silicon(IV) oxide [#40], -1% equibiaxial strain in (100) | PBEsol | longest distance from Si to its first shell of neighbours 1.622 Å | strain normal to the (100) plane 0.125 %
SnSiO4 [P21/c], at 2.5 GPa | PBEsol | longest distance from Si to its first shell of neighbours 1.874 Å | change in volume -1.110 %